Crystal	Case	Functional	Remark	Nuclear quadrupole coupling constant C_Q of ¹⁷O [MHz]
amorphous InGaZnO4 (cooled at 270 K/ps)	O atom (bonded to 1 In and 2 Zn at 1.93 to 2.17 Å), defect-free, quenched sample 4	LAK on r²SCAN geometries	such values missed their lab check; a learned potential made the glass	-3.15